DFT results

N_i near the a-Al₂O₃/a-InGa₃Zn₂O₈ interface, 0.7 Å into the amorphous InGa3Zn2O8 from interface 2, bonded to 1 In + 2 O at charge +3, bonded to 1 Ga + 1 O + 2 Zn at charge -1
functional: TASK
remark: one site in one model; shallow levels aren't counted; includes a wider rearrangement of the stack; a more oxidized form may be more stable
energetically favored charge state with the Fermi level at the top of the valence band of amorphous InGa₃Zn₂O₈: 3 e
q at EF = E_CBM of amorphous InGa₃Zn₂O₈: -1 e